Simulation summary

We ran DFT-r2SCAN on CuSm3SiS7 (space group P63) and found that its elastic constant C11 is 132 GPa, its elastic constant C12 is 42.8 GPa, its elastic constant C13 is 52.6 GPa, its elastic constant C33 is 109 GPa and its elastic constant C44 is 39.4 GPa.
When holes in chalcopyrite GaAgS2 (space group I-42d) is calculated with PBEsol on HSE06 bands with spin–orbit coupling (remark: The power factor isn't converged with the carriers' mesh of wavevectors), the transport effective mass along the a axis at 300 K is 1.3 m_e and the m*_cond (∥ c, 300 K) is 0.71 m_e.
We ran DFT-r2SCAN on Zn2SnO4 (space group P4122) and found that its thermal expansion coefficient along the a axis at 300 K is 7.0 10⁻⁶/K, its axial thermal expansivity (1/b)(db/dT) at 300 K is 7.0 10⁻⁶/K and its linear thermal expansion coefficient along the c axis at 300 K is 7.4 10⁻⁶/K.
When holes in strontium hafnium zirconium oxide (Sr4Hf3ZrO12) (space group P-1) is calculated with HSE06 with spin–orbit coupling, the Seebeck coefficient S at T = 300 K and doping concentration 1e+18 cm⁻³ is 798 uV/K, the Seebeck coefficient S at T = 300 K and doping concentration 1e+19 cm⁻³ is 600 uV/K, the Seebeck coefficient S at T = 300 K and doping concentration 1e+20 cm⁻³ is 402 uV/K and the Seebeck coefficient S at T = 300 K and doping concentration 1e+21 cm⁻³ is 208 uV/K.
When holes in barium aluminum titanium oxide (BaAl2Ti2O8) (space group P-3) is calculated with r2SCAN with spin–orbit coupling, the Seebeck coefficient S at T = 600 K and doping concentration 1e+18 cm⁻³ is 850 uV/K, the Seebeck coefficient S at T = 600 K and doping concentration 1e+19 cm⁻³ is 652 uV/K, the Seebeck coefficient S at T = 600 K and doping concentration 1e+20 cm⁻³ is 453 uV/K and the Seebeck coefficient S at T = 600 K and doping concentration 1e+21 cm⁻³ is 256 uV/K.
When ZnS (space group P63mc) is calculated with DFT-r2SCAN (remark: signs depend on the cell's orientation), the linear electro-optic coefficient r33 is -2.08 pm/V, the linear electro-optic coefficient r13 is 1.03 pm/V and the linear electro-optic coefficient r51 is 1.03 pm/V.
When Bi2NiO6 (space group P42/mnm) is calculated with r2SCAN+U, the root-mean-square displacement of Bi along one axis at 0 K is 0.027 angstrom, the root-mean-square displacement of Ni along one axis at 0 K is 0.039 angstrom and the root-mean-square displacement of O along one axis at 0 K is 0.059 angstrom.
When nickel aluminum sulfide (NiAlS2) (space group I212121) is calculated with r2SCAN+U and HSE06, the max. thickness-shear k² is 1.3 %, the thin-film piezo coefficient e31f (max.) is 0.18 C/m² and the maximum thin-film energy harvesting figure of merit is 0.46 GPa.
When β-SrCN2 (space group R-3m) is calculated with DFT-r2SCAN, the vibrational Helmholtz free energy at 50 K is 96 meV/atom, the vibrational Helmholtz free energy at 100 K is 93 meV/atom, the vibrational Helmholtz free energy at 200 K is 82 meV/atom, the vibrational Helmholtz free energy at 298 K is 63 meV/atom, the vibrational Helmholtz free energy at 600 K is -27 meV/atom and the vibrational Helmholtz free energy at 1000 K is -198 meV/atom.
When scandium tantalum oxide (ScTaO4) (space group Pnc2) is calculated with DFT-r2SCAN, the shortest Ta–O distance is 1.91 angstrom and the shortest Sc–O distance is 2.07 angstrom.
When K2AlF5·H2O (space group Cmcm) is calculated with DFT-r2SCAN, the specific heat capacity at constant volume cV (T = 298 K) is 0.927 J g⁻¹ K⁻¹.
When lithium tungsten oxide (Li4WO5) (space group P-1) is calculated with DFT-r2SCAN, the mean atomic volume is 8.8 Å3/atom.
When La2Pd2O5 (space group P42/m) is calculated with r2SCAN with spin–orbit coupling (remark: The undoped crystal's own electrons and holes change the coefficient by 10 μV/K or more up to 10¹⁸ per cm³ at 900 K, and the second set's often at heavier doping and lower temperature too. Those values hang on the gap, and on giving electrons and holes the same relaxation time. r2SCAN usually makes a gap too narrow. HSE06 gives these bands a gap of 2.84 eV; The holes are so heavy that they may hop rather than move in bands, which the calculation assumes), the σaa/τ at zero doping and T = 900 K is 0.00080 ×10¹⁸ per Ω m s and the undoped electrical conductivity over relaxation time along the c axis at 900 K is 0.0021 ×10¹⁸ per Ω m s.
When MnCr(PO4)2 (space group P21/m) is calculated with r2SCAN+U, the mean Mn on-site force constant is 311 N/m, the mean Cr on-site force constant is 340 N/m, the mean P on-site force constant is 972 N/m and the mean O on-site force constant is 354 N/m.
When In2AgSbTe2 (space group Cmc21) is calculated with r2SCAN+rVV10, the average phonon frequency ⟨ω⟩ is 103 1/cm, the Debye characteristic temperature from the first moment of the phonon spectrum is 197 K, the largest phonon DOS gap is 18 1/cm, the zero-point energy correction is 19.1 meV/atom and the specific heat capacity at constant volume cV (T = 298 K) is 0.204 J g⁻¹ K⁻¹.
When electrons in NaBeAs (space group P63/mmc) is calculated with HSE06 with spin–orbit coupling, the Seebeck coefficient S at T = 600 K and doping concentration 1e+18 cm⁻³ is -687 uV/K, the Seebeck coefficient S at T = 600 K and doping concentration 1e+19 cm⁻³ is -489 uV/K, the Seebeck coefficient S at T = 600 K and doping concentration 1e+20 cm⁻³ is -295 uV/K and the Seebeck coefficient S at T = 600 K and doping concentration 1e+21 cm⁻³ is -129 uV/K.